an Ag(001)/CaF$_{2}$(111) stack was studied in r²SCAN+rVV10 with HSE06 band edges, where its φ$_{Bn}$ equals 3.68 eV. Within r²SCAN+rVV10, a film of monoclinic NbSe$_{3}$(001) on cubic ScF$_{3}$(110) is found to have a shortest interatomic distance across the interface of 2.30 Å. a Pt$_{3}$Sn(111)/NaTaO$_{3}$(001) stack was studied in r²SCAN+rVV10, where its interfacial distance equals 2.17 Å. Within r²SCAN+rVV10 with HSE06 band edges, trigonal MgI$_{2}$(0001) on top of trigonal SrZn$_{2}$As$_{2}$(0001), coincidence cell 2 is found to have a valence-band offset (MgI$_{2}$ minus SrZn$_{2}$As$_{2}$) of -2.35 eV and a conduction-band offset (MgI$_{2}$ minus SrZn$_{2}$As$_{2}$) of 0.704 eV. Within r²SCAN+rVV10 with HSE06 band edges, rhombohedral Sr$_{2}$NBr(0001) on top of rhombohedral Sr$_{2}$NI(0001), coincidence cell 2 is found to have a valence-band offset (Sr$_{2}$NBr minus Sr$_{2}$NI) of -0.0281 eV and a conduction-band offset (Sr$_{2}$NBr minus Sr$_{2}$NI) of 0.0510 eV. Within r²SCAN with HSE06 band edges, Sn3Re on amorphous ZrO2 (remark: a learned potential made the glass; doubtful) is found to have a φ$_{Bp}$ of 3.61 eV. Pm-3m LaAlO3(110) on F-43m InP(110) was studied in r²SCAN+rVV10 with HSE06 band edges, where its valence-band offset (LaAlO$_{3}$ minus InP) equals -2.44 eV and its conduction-band offset (LaAlO$_{3}$ minus InP) equals 1.05 eV. a film of monoclinic MoO$_{2}$(10-1) on rhombohedral InBO$_{3}$(10-11) was studied in r²SCAN+rVV10 (remark: this method failed a lab check: work of separation), where its work per unit area to separate the interface into two free surfaces equals 0.700 J m-2. amorphous Sr$_{0.6}$P$_{0.4}$O$_{1.6}$ deposited on GaN was studied in r²SCAN with hybrid band edges (remark: a learned potential made the glass; this method failed a lab check: barrier for electrons), where its CBO (Sr$_{0.6}$P$_{0.4}$O$_{1.6}$ relative to GaN) equals 2.51 eV. Within r²SCAN+rVV10 with HSE06 band edges, CuZn(110) on ZrO2-ended BaZrO3(001) (cubic perovskite structure) is found to have a φ$_{Bn}$ of 1.67 eV. Within r²SCAN+rVV10 with HSE06 band edges, trigonal SrMg$_{2}$Sb$_{2}$(0001) on top of rhombohedral Bi$_{2}$Se$_{3}$(0001), coincidence cell 2 is found to have a valence-band offset (SrMg$_{2}$Sb$_{2}$ minus Bi$_{2}$Se$_{3}$) of 1.26 eV and a conduction-band offset (SrMg$_{2}$Sb$_{2}$ minus Bi$_{2}$Se$_{3}$) of 2.33 eV. Within r2SCAN, the InP(110)/Mo$_{2}$C interface is found to have an interfacial energy of 1.27 J m-2. Pt(111)/single-layer ZrSe$_{2}$ was studied in r²SCAN+rVV10 with HSE06 band edges (remark: the sheet didn't stay whole; this method failed a lab check: a barrier's change between two contacts, against spectra), where its φ$_{Bn}$ equals 0.506 eV and its φ$_{Bp}$ equals 0.536 eV. a film of hexagonal Ta$_{4}$AlC$_{3}$(0001) on fcc Ni(111) was studied in r²SCAN+rVV10, where its work per unit area to separate the interface into two free surfaces equals 5.36 J m-2, its shortest interatomic distance across the interface equals 2.40 Å and its contact potential difference equals -0.0349 eV. As(0001)/single-layer InSe was studied in r²SCAN+rVV10 with HSE06 band edges (remark: this method failed a lab check: a barrier's change between two contacts, against spectra), where its φ$_{Bn}$ equals 0.562 eV and its φ$_{Bp}$ equals 1.85 eV. Within r²SCAN+rVV10 with HSE06 band edges, R-3 ZnPtF6(01-12) on Cm ScAl3N4(010) [wurtzite (11-20)] is found to have a valence-band offset (ZnPtF$_{6}$ minus ScAl$_{3}$N$_{4}$) of -1.01 eV and a conduction-band offset (ZnPtF$_{6}$ minus ScAl$_{3}$N$_{4}$) of -1.78 eV.